Computed values

monoclinic HfO2 [P21/c], Nb on Hf's site next to a vacancy of O, on the O site with 4 Hf neighbours at a mean 2.20 Å, net spin 1 μB at charge -2 and 2 μB at charge -3, in a metastable form at charge -3; HISS (remark: such values missed their lab check); vertical absorption energy for exciting an electron from the defect at charge -3 to the conduction band 0.92 eV